DFT results

r2SCAN+rVV10 run on SrNiTeO6 (space group P312), (0001) in-plane biaxial strain of +3.6% finished: calculated smallest direct gap = 1.524 eV
DFT-LDA run on PtAg3 (space group P4/mmm) finished: density of states within about 0.2 eV of the Fermi level = 0.404 states/eV per atom, mean Fermi velocity = 7.951 10⁵ m/s
DFT-LDA run on TiTa2N (space group P4/nmm) finished: volume = 14 Å³ per atom
r2SCAN meta-GGA run on SrAuZn intermetallic (space group Imma) finished: volume = 22 Å³ per atom
HSE06 hybrid DFT run on CaSn2Se3 (calcium tin selenide) (space group Immm), +1.5% [001]/[010] shear strain (remark: doubtful: the cell may not be fully relaxed) finished: calculated band gap = 0.8 eV
LAK run on ScInAlN3 (scandium indium aluminum nitride) (space group P3m1) finished: volume = 11 Å³ per atom
DFT (PBEsol) run on Ga4PAs2Sb (space group I-4) finished: calculated band gap = 0.4 eV
r2SCAN meta-GGA run on LiNi2P2 (lithium nickel phosphide) (space group I4/mmm), (001) in-plane biaxial strain of +1.5% finished: strain normal to the (001) plane = -1.087 %